Calculated properties

With DD-RSH-CAM, we obtain for In on Ge's site in α-GeTe (R3m) a distance from the In atom to its nearest neighbour, Te (charge -1) of 3.06 Å and a displacement of the In atom from the lattice site (charge -1) of 0.13 Å.